Sc2CHF [No. 166] by r2SCAN+rVV10 => net magnetization 0.00 μ_B/atom
Y2HfO5 [Pnma] by r2SCAN => net magnetization 0.00 μ_B/atom
Th2PTe [No. 166] by r2SCAN+rVV10 => net magnetization 0.00 μ_B/atom
Co2NbSi [No. 62] by r2SCAN => net magnetization 0.00 μ_B/atom
HfTa2W4 [R-3m] by PBEsol => net magnetization 0.00 μ_B/atom
NbP2Se7 [Pbam] by r2SCAN+rVV10 => net magnetization 0.00 μ_B/atom
TiMo2Mn2Ru4Zn2Sb [I4/mmm] by r2SCAN => net magnetization 0.00 μ_B/atom
Zr2OSe3 [No. 11] by r2SCAN+rVV10 => net magnetization 0.00 μ_B/atom
Cu4MoO5 [No. 79] by r2SCAN => net magnetization 0.00 μ_B/atom
TcClF3 [No. 2] by r2SCAN+rVV10 => net magnetization 0.00 μ_B/atom
Fe5Ga2Al [No. 139] by r2SCAN => net magnetization 1.52 μ_B/atom
AgSbTeS [No. 160] by vdW-DF3-opt2 => net magnetization 0.00 μ_B/atom